| Formula | Symmetry | Functional | Remark | Result |
|---|---|---|---|---|
| Al2GaPt8 | Immm | r2SCAN | - | Im ε_inter at ħω = 0.5 eV 91; Im ε_inter at ħω = 0.75 eV 61; Im ε_inter at ħω = 1 eV 43; Im ε_inter at ħω = 1.25 eV 33; Im ε_inter at ħω = 1.5 eV 29; Im ε_inter at ħω = 2 eV 25 |
| Mn2Ni9Ga | P4/mmm | r2SCAN | metallic, and in good metals electrons carry most of the heat | bulk/shear modulus ratio 2.02; longitudinal wave velocity 6.02 km s⁻¹; S-wave velocity VS 3.29 km s⁻¹; Debye velocity 3.67 km s⁻¹; θD 489 K; minimum lattice thermal conductivity 1.4 W/mK |
| YAu3Al | P21/m | r2SCAN | - | ε1 at 633 nm -9.2; Im(ε) at 633 nm 20 |
| PaCrF6 | I4/mmm | r2SCAN+U | - | magnetic moment per atom 0.6 Bohr magnetons per atom |